When I-42m Zr3GeO8(001) on Pca21 HfO2(100) is calculated with r²SCAN+rVV10 with HSE06 band edges, the valence-band edge of Zr₃GeO₈ above that of HfO₂ is -0.21 eV and the conduction-band edge of Zr₃GeO₈ above that of HfO₂ is -0.54 eV.
When the interface between HfB₂ and β-Ga₂O₃ (100) is calculated with r²SCAN with HSE06 band edges (remark: this method failed its lab check), the n-type Schottky barrier height is 0.14 eV and the p-type Schottky barrier height is 4.05 eV.